First-principles data

Task: estimate the hybrid DFT (HSE06) result for MgCdZn4O6 [Cm] (remark: doubtful: it includes the strain energy of another functional's geometry).
Answer: energy of mixing ΔE_mix (reference states: MgZn2O3 and CdZn2O3, both in space group Cm) -1.206 meV atom⁻¹